DFT results

Formula; Space group; Functional; Result
orthorhombic VW4Mo3; Immm; r²SCAN; "hyperbolic window width 0.00 eV; mean imaginary dielectric constant ε₂ due to interband transitions at wavelengths of 800 to 2500 nm 28"
monoclinic Co3O2F4; P2_1/c; r2SCAN+U; calculated E_gap 1.40 eV
Rb2Sm2PaTe6; C2/m; r2SCAN+rVV10 shifted to the HSE06 gap; "n∞ 2.32; electronic contribution to the dielectric constant 5.40; index of refraction at 589 nm 2.52; birefringence in the long-wavelength limit 0.195; birefringence Δn at 589 nm 0.313; E_onset (direct absorption, α = 1/μm) 2.21 eV"
orthorhombic Sr2CuRhO5; Cmc2_1; r2SCAN shifted to the HSE06 gap; "calculated absorption onset energy minus bandgap 0.12 eV; E_onset (direct absorption, α = 10/μm) 1.49 eV; direct absorption coefficient at 589 nm 34 per μm; ideal PCE at 0.5 μm absorber thickness (direct transitions only) 29.1 %"
monoclinic ZnPtCl6; C2; r2SCAN+rVV10; calculated E_gap 2.08 eV
monoclinic Ni4Rh2Cu3; C2/m; r²SCAN; "avg. Bader vol. (Ni) 10.9 Å³; avg. Bader vol. (Rh) 14.8 Å³; avg. Bader vol. (Cu) 10.7 Å³"
tetragonal YAu2Zn9; I4_1/amd; r²SCAN; "interband part of Im ε(ω) at a photon energy of 0.5 eV 68; interband part of Im ε(ω) at a photon energy of 0.75 eV 64; interband part of Im ε(ω) at a photon energy of 1 eV 51; interband part of Im ε(ω) at a photon energy of 1.25 eV 45; interband part of Im ε(ω) at a photon energy of 1.5 eV 37; interband part of Im ε(ω) at a photon energy of 2 eV 29"
Ag5Se; Cmmm; r²SCAN; "Ag-4d N(EF) per eV per Ag atom 0.028; Se-4p N(EF) per eV per Se atom 0.25"
Zr3CuZn2; P4/mmm; r²SCAN; "Zr-4d N(EF) per eV per Zr atom 1.32; Cu-3d N(EF) per eV per Cu atom 0.32; Zn-3d N(EF) per eV per Zn atom 0.010"
rhombohedral CdSnSbAs; R3m; r2SCAN+rVV10; "mean Bader effective charge QB of Cd 0.51 e; mean Bader effective charge QB of Sn 0.48 e; mean Bader effective charge QB of Sb -0.32 e; mean Bader effective charge QB of As -0.67 e"
monoclinic KLiPu2Cl8; P2/m; r2SCAN+U; "formation energy relative to the convex hull 68 meV per atom; D_calc 3.77 g/cm3"
orthorhombic MgCdSe2; Pmn2_1; r2SCAN+rVV10; "avg. Bader vol. (Mg) 6.5 Å³; avg. Bader vol. (Cd) 21.9 Å³; avg. Bader vol. (Se) 36.0 Å³"